Simulation summary

[B3LYP-D4/C-PCM] fourth transition state in the aqueous cleavage of the Ge-O bond of Ge(OH)F2-OSiH3 (a cluster model of SiGe's oxide) by OH⁻, 3 further explicit waters, etchant at 1 mol/L, associative path; at this point: 2 H transfers: Ge(central)–O(leaving) bond length = 1.992 Å, imaginary frequency magnitude = 581 1/cm
[B3LYP-D4/C-PCM] fifth intermediate in the aqueous cleavage of the Ge-O bond of Ge(OH)3-OGe(OH)3 (a cluster model of GeO2) by oxalic acid, 3 further explicit waters, etchant at 1 mol/L, associative path; at this point: adduct: Ge(central)–O(leaving) bond length = 2.101 Å
[B3LYP-D4/C-PCM] intermediate in the aqueous cleavage of the Ge-O bond of Ge(GeH3)(OH)2-OGeH3 (a cluster model of germanium's native oxide) by water, 3 further explicit waters, in pure water, associative path; at this point: adduct: Ge(central)–O(leaving) bond length = 2.363 Å